First-principles data

r²SCAN predicts that Hf2GeC in P63/mmc has a partial DOS of Hf 5d states at EF per eV and Hf atom of 0.51, a partial DOS of Ge 4s states at EF per eV and Ge atom of 0.014, a partial DOS of Ge 4p states at EF per eV and Ge atom of 0.25 and a partial DOS of C 2p states at EF per eV and C atom of 0.051. r²SCAN predicts that orthorhombic Sr₂Cu₃Au intermetallic in Fmmm has a partial DOS of Sr 4d states at EF per eV and Sr atom of 0.37, a partial DOS of Cu 3d states at EF per eV and Cu atom of 0.055 and a partial DOS of Au 5d states at EF per eV and Au atom of 0.045. r²SCAN predicts that monoclinic Yb₂Cd(BO₃)₂ in C2/m has a partial DOS of Yb 5d states at EF per eV and Yb atom of 0.005, a partial DOS of Yb 4f states at EF per eV and Yb atom of 2.07, a partial DOS of Cd 4d states at EF per eV and Cd atom of 0.00, a partial DOS of B 2p states at EF per eV and B atom of 0.001 and a partial DOS of O 2p states at EF per eV and O atom of 0.004. r²SCAN gives tetragonal Ti₈Co₃Al₄ intermetallic in P4̄m2 a partial DOS of Ti 3d states at EF per eV and Ti atom of 0.74, a partial DOS of Co 3d states at EF per eV and Co atom of 0.51 and a partial DOS of Al 3p states at EF per eV and Al atom of 0.25. r²SCAN predicts that orthorhombic YMg₄Cu intermetallic in Pmma has a partial DOS of Y 4d states at EF per eV and Y atom of 1.37 and a partial DOS of Cu 3d states at EF per eV and Cu atom of 0.047. r²SCAN predicts that tetragonal LaMg₄Ir₂ intermetallic in P4₂/mnm has a partial DOS of La 5d states at EF per eV and La atom of 0.44, a partial DOS of La 4f states at EF per eV and La atom of 0.063 and a partial DOS of Ir 5d states at EF per eV and Ir atom of 0.24. r²SCAN gives monoclinic NiInS₂ (nickel indium sulfide) in Cc a partial DOS of Ni 3d states at EF per eV and Ni atom of 0.58, a partial DOS of In 5s states at EF per eV and In atom of 0.022, a partial DOS of In 5p states at EF per eV and In atom of 0.036 and a partial DOS of S 3p states at EF per eV and S atom of 0.054. r²SCAN gives orthorhombic MgZn₂In intermetallic in Amm2 a partial DOS of Zn 3d states at EF per eV and Zn atom of 0.007, a partial DOS of In 5s states at EF per eV and In atom of 0.097 and a partial DOS of In 5p states at EF per eV and In atom of 0.34.